DFT results

1. Sc2InGa2N5 (Imm2): GGA-PBEsol maximum zone-centre vibrational frequency of the computational cell 628.2 1/cm
2. Cd₄Te₃Se (P-43m): DFT-LDA maximum zone-centre vibrational frequency of the computational cell 174.2 1/cm, energy relative to the composition-weighted average of CdSe and CdTe in their F-43m forms 10.31 meV per atom
3. Si₃Ge (P-4m2): r²SCAN maximum zone-centre vibrational frequency of the computational cell 494.6 1/cm, mixing enthalpy (reference states: Si and Ge, both in space group Fd-3m) 12.01 meV per atom
4. Sn₃Co₄V₄Si (P-43m): GGA-PBE maximum zone-centre vibrational frequency of the computational cell 326.5 1/cm, energy relative to the composition-weighted average of VCoSi and VCoSn in their F-43m forms 29.85 meV per atom
5. SnSiGe₂ (Cm): PET-OMat-S (machine-learned potential) maximum zone-centre vibrational frequency of the computational cell 378.1 1/cm, energy relative to the composition-weighted average of SiGe and SnGe in their P63mc forms 18.39 meV per atom
6. GaAlN₂ (P4/mmm): GGA-PBEsol maximum zone-centre vibrational frequency of the computational cell 641.2 1/cm, energy relative to the composition-weighted average of AlN and GaN in their Fm-3m forms 35.84 meV per atom
7. GaAl₃As₄ (P-43m): GGA-PBE maximum zone-centre vibrational frequency of the computational cell 364.0 1/cm, energy relative to the composition-weighted average of GaAs and AlAs in their F-43m forms 2.032 meV per atom
8. SiC₃ (P-4m2): Tersoff (force field) maximum zone-centre vibrational frequency of the computational cell 2320 1/cm